First-principles data

Formula	Symmetry	Method	DOS at EF [per eV per atom]
tetragonal Ag1 La1 Rh1 Sn2	P4/nmm	DFT (r2SCAN)	0.46